DFT results

* GdPt2Si2 (P4/nmm), (100) surface, 4.2 Å film: DFT-PBEsol calculated electronic band gap 0.00 eV
* BaO2 (Cmce), neutral barium vacancy defect (site 1 of 2), supercell of 24 atoms, under oxygen-rich conditions: DFT-r2SCAN formation energy 1.22 eV
* Sc6AlGaO (F-43m): DFT-r2SCAN calculated electronic band gap 0.00 eV
* Ta3Pd (Pm-3n), Zn substituting for Pd, 1 in 8: HSE12 density of states within about 0.4 eV of the Fermi energy 0.611 states/eV per atom
* ordered Mg0.75Cd0.25Se (P-43m): DFT (LDA) harmonic average of the effective mass of holes over crystal directions 0.370 m_0, energy relative to the composition-weighted average of CdSe and MgSe in their F-43m forms 2.134 meV atom⁻¹
* HfTaC2 (100) surface (P4/nmm), 9.6 Å thin film: HSE12s (remark: doubtful: it includes the strain energy of another functional's geometry) specific surface energy 3.79 J/m^2
* Sr3MoO6 (R-3), neutral oxygen vacancy defect (site 1 of 2), cell size N_atoms = 40: DFT-PBEsol (remark: doubtful: two programs disagree under PBEsol) largest atomic spin magnetic moment 0.457 μ_B
* Ag2Cu7 (110) surface (I4/mmm), 7.7 Å thin film: DFT-HSE06 (remark: doubtful: it includes the strain energy of another functional's geometry) specific surface energy 1.18 J/m^2